Simulation summary

| compound | space group | system | theory | largest spin moment on one atom [μB] | energy relative to the unstrained cell [meV/atom] | shear stress [GPa] |
|---|---|---|---|---|---|---|
| rhombohedral PdNiF$_{6}$ | R$\bar{3}$, #148 | [0001], [11$\bar{2}$0] shear strain component = +0.75% | WC | 1.563 | 0.108 | 0.461 |